Simulation summary

At the G0W0@r²SCAN (with r²SCAN's spin-orbit coupling added) level, Lu1 Rb1 S2 (space group R3̄m, #166) shows a calculated least direct gap by G0W0 with spin-orbit coupling of 4.90 eV and a calculated excess of the least direct gap over the band gap by G0W0 with spin-orbit coupling of 0.93 eV.
According to r²SCAN+rVV10, F1 I4 Nb1 (space group I4/m, #87) has a volume of 33.5 Å³/atom.
At the hybrid DFT (HSE06) level, Tl2PdCl4 (space group P4/mmm) shows a calculated least direct gap of 2.70 eV.
At the DFT (r2SCAN) level, Na3Mn4P4 (space group P4mm) shows an energy of formation of -0.63 eV/atom.